First-principles data

Crystal	Space group	Method	Remark	Energy of mixing from RuFe2Ni3 and RuFe2Co3 in the P4/mmm structure [meV/atom]
RuFe2Co2Ni	I4mm, tetragonal	r²SCAN	doubtful: it includes the strain energy of another functional's geometry	105.2